## FeSb2S4 in #62, at 9 GPa
B3LYP results
remark: doubtful: the step to a band edge, which was taken from another method's bands, may not hold here
computed direct band gap: 1.861 eV

## CsKMgSe2 in #115
PET-OMat-S+D3(BJ) (machine-learned potential) results
mean atomic volume: 33.5 Å3/atom

## SrSnO2 in #99
r2SCAN+rVV10 results
softest optical mode frequency at q = 0 (negative if unstable): 148.8 cm⁻¹

## Ba3MgMnO6 in #167
PBE+U results
ΔE_f: -2.77 eV per atom